hydroxylated α-cristobalite SiO2(101) (4.9 single silanols/nm²), MoCl5 adsorbed, supercell area of 1.63 nm²
functional: transition-state theory on rev-vdW-DF2//r²SCAN+rVV10
remark: not checked against measurements; includes a surface proton's move
Arrhenius parameter E_a of molecular desorption at 250 °C: 0.84 eV
log10 of the molecular desorption rate constant in s⁻¹ at 150 °C: 8.7
log10 of the molecular desorption rate constant in s⁻¹ at 250 °C: 10.7
log10 of the molecular desorption rate constant in s⁻¹ at 350 °C: 11.9
log10 of the molecular desorption rate constant in s⁻¹ at 450 °C: 12.9

amorphous Al2O3 with 7.2 OH per nm², tricarbonyl(cycloheptatriene)molybdenum adsorbed, 1.11 nm² cell
functional: transition-state theory on ωB97M-V//r²SCAN+rVV10
remark: not checked against measurements; one patch of a glass that a learned potential made; the slab has a lower form
Arrhenius parameter E_a of molecular desorption at 250 °C: 1.06 eV
log10 of the molecular desorption rate constant in s⁻¹ at 150 °C: 6.3
log10 of the molecular desorption rate constant in s⁻¹ at 250 °C: 8.7
log10 of the molecular desorption rate constant in s⁻¹ at 350 °C: 10.3
log10 of the molecular desorption rate constant in s⁻¹ at 450 °C: 11.5

pristine Ru(0001), MoCl5 adsorbed on a full inhibitor layer of butanal (bound by butanal → C4H7O* + ½ H2; 3.8 per nm²), supercell area of 1.57 nm²
functional: transition-state theory on r²SCAN+rVV10
remark: not checked against measurements; it binds more strongly between the inhibitors; the adsorbed precursor is ionized, so this holds only at about one per cell; with estimated vibrations
Arrhenius parameter E_a of molecular desorption at 400 °C: 1.32 eV
log10 of the prefactor of molecular desorption in s⁻¹ at 400 °C: 16.8
log10 of the molecular desorption rate constant in s⁻¹ at 250 °C: 4.1
log10 of the molecular desorption rate constant in s⁻¹ at 400 °C: 7.0
log10 of the molecular desorption rate constant in s⁻¹ at 550 °C: 8.7

β-Si3N4(0001) with 6.0 OH and 6.0 NH per nm², bis(tert-butylimido)bis(dimethylamido)molybdenum adsorbed, 1.50 nm² cell
functional: transition-state theory on HSE06-D3(BJ)//r²SCAN+rVV10
remark: not checked against measurements; the slab has a lower form
Arrhenius parameter E_a of molecular desorption at 250 °C: 1.11 eV
log10 of the molecular desorption rate constant in s⁻¹ at 150 °C: 7.1
log10 of the molecular desorption rate constant in s⁻¹ at 250 °C: 9.7
log10 of the molecular desorption rate constant in s⁻¹ at 350 °C: 11.4
log10 of the molecular desorption rate constant in s⁻¹ at 450 °C: 12.6

amorphous HfO2 with 6.7×10¹⁴ OH/cm², H2 adsorbed on a full inhibitor layer of acetic acid (bound by AcOH + OH* → C2H3O2* + H2O; 6.7 per nm²), supercell area of 1.19 nm²
functional: transition-state theory on HSE06-D3(BJ)//r²SCAN+rVV10
remark: r2SCAN+rVV10 missed its lab check on layers' densities and losses; one patch of a glass that a learned potential made
Arrhenius parameter E_a of molecular desorption at 250 °C: 0.01 eV
log10 of the molecular desorption rate constant in s⁻¹ at 150 °C: 12.3
log10 of the molecular desorption rate constant in s⁻¹ at 250 °C: 12.4
log10 of the molecular desorption rate constant in s⁻¹ at 350 °C: 12.4
log10 of the molecular desorption rate constant in s⁻¹ at 450 °C: 12.4

pristine Mo(110), Mo(CO)6 adsorbed on a full inhibitor layer of CF3COOH (bound by CF3COOH → C2OF3* + O* + ½ H2; 3.9 per nm²), less one molecule per cell,, supercell area of 1.54 nm²
functional: transition-state theory on optB88-vdW//r²SCAN+rVV10
remark: not checked against measurements; with estimated vibrations
Arrhenius parameter E_a of molecular desorption at 250 °C: 0.77 eV
log10 of the molecular desorption rate constant in s⁻¹ at 150 °C: 7.2
log10 of the molecular desorption rate constant in s⁻¹ at 250 °C: 9.0
log10 of the molecular desorption rate constant in s⁻¹ at 350 °C: 10.2

pristine W(110), trichloro(cyclopentadienyl)hafnium adsorbed, supercell area of 1.13 nm²
functional: transition-state theory on optB88-vdW//r²SCAN+rVV10
remark: not checked against measurements; the adsorbed molecule has a nearly broken bond
Arrhenius parameter E_a of molecular desorption at 250 °C: 2.65 eV
log10 of the molecular desorption rate constant in s⁻¹ at 150 °C: -13.3
log10 of the molecular desorption rate constant in s⁻¹ at 250 °C: -7.2
log10 of the molecular desorption rate constant in s⁻¹ at 350 °C: -3.1
log10 of the molecular desorption rate constant in s⁻¹ at 450 °C: -0.2

bare NiSi(010), in the setting Pnma, whose b is the shortest axis, butanethiol adsorbed, 1.13 nm² cell
functional: transition-state theory on r²SCAN+rVV10
remark: not checked against measurements; the slab has a lower form
Arrhenius parameter E_a of molecular desorption at 250 °C: 1.27 eV
log10 of the prefactor of molecular desorption in s⁻¹ at 250 °C: 17.5
log10 of the molecular desorption rate constant in s⁻¹ at 150 °C: 2.4
log10 of the molecular desorption rate constant in s⁻¹ at 250 °C: 5.3
log10 of the molecular desorption rate constant in s⁻¹ at 350 °C: 7.3
log10 of the molecular desorption rate constant in s⁻¹ at 450 °C: 8.6

clean TiN(100), MoCl5 adsorbed on a full inhibitor layer of trimethoxy(phenyl)silane (bound by SiPh(OMe)3 → SiC8H11O2* + CH3O*; 1.1 per nm²), less one molecule per cell,, supercell area of 1.78 nm²
functional: transition-state theory on rev-vdW-DF2//r²SCAN+rVV10
remark: not checked against measurements; with estimated vibrations
Arrhenius parameter E_a of molecular desorption at 400 °C: 6.13 eV
log10 of the molecular desorption rate constant in s⁻¹ at 250 °C: -39.8
log10 of the molecular desorption rate constant in s⁻¹ at 400 °C: -26.6
log10 of the molecular desorption rate constant in s⁻¹ at 550 °C: -18.3